Formula, Space group, Case, Theory, Remark, Result
Al₄InP₂As₃, No. 119, -, evGW0@r2SCAN, -, calculated largest gap near E_F 1.827 eV; calculated energy of the lowest unoccupied state relative to the highest occupied state 1.827 eV
Zn₃S₂Se, No. 115, "S-site Br (Br_S) (site 2 of 2), substituted fraction x = 1/16", GAM, doubtful: it includes the strain energy of another functional's geometry, energy of substitution 1.60 eV